First-principles data

| compound | symmetry | method | n | linear birefringence | expt. |
|---|---|---|---|---|---|
| sodium orthotantalate (Na$_3$TaO$_4$) | C2/m, monoclinic | r²SCAN, of the electrons alone, at long wavelengths | 1.751 | 0.090 | - |
| Sm3BiO7 | Amm2 | r²SCAN, of the electrons alone, at long wavelengths | 2.134 | 0.031 | - |
| PaNdO$_4$ | I4$_1$/amd, tetragonal | r²SCAN, of the electrons alone, at long wavelengths | 2.263 | 0.038 | - |
| cubic caesium perchlorate | F$\bar{4}$3m, cubic | r²SCAN, of the electrons alone, at long wavelengths | 1.452 | 0.000 | CsClO4 (Pnma): refractive index 1.479 (at 589 nm) |
| MoTeSe | Pnma, orthorhombic | r²SCAN, of the electrons alone, at long wavelengths | 3.619 | 1.621 | - |
| CdSbSe$_2$I | C2/m, monoclinic | r²SCAN, of the electrons alone, at long wavelengths | 3.018 | 0.684 | - |
| Sb2S3 | P21/m | r²SCAN, of the electrons alone, at long wavelengths | 3.092 | 0.806 | Sb2S3 (Pnma): refractive index 3.308 (at 1550 nm, crystalline state, ellipsometry); Sb2S3 (stibnite, Pnma): size of the birefringence 0.37 (single crystal, at 431 nm, difference of two measured principal indices) |
| K2GeF6 | P63mc | r²SCAN, of the electrons alone, at long wavelengths | 1.410 | 0.008 | K2GeF6 (hexagonal): refractive index 1.383 (at 589 nm, in the basal plane) |
| barium magnesium tetrafluoride (BaMgF$_4$) | Cmc2$_1$, orthorhombic | r²SCAN, of the electrons alone, at long wavelengths | 1.492 | 0.028 | refractive index 1.4604 (single crystal, at 1064.2 nm, middle principal value, 298 K) |
| InBiLi$_2$S$_4$ | Imma, orthorhombic | r²SCAN, of the electrons alone, at long wavelengths | 2.717 | 0.122 | - |
| CuAc$_2$RbTeSe$_3$ | Cmcm, orthorhombic | r²SCAN, of the electrons alone, at long wavelengths | 2.399 | 0.169 | - |
| Al$_2$ScO$_3$N | R3m, rhombohedral | r²SCAN, of the electrons alone, at long wavelengths | 1.973 | 0.046 | - |